Calculated properties

Compound	Space group	Method	Enthalpy of formation [eV atom⁻¹]
hexagonal TiSTe	P6$_{3}$mc	DFT-LDA	-0.99
monoclinic SnSiO$_{4}$	P2$_{1}$	DFT (PBE)	-2.05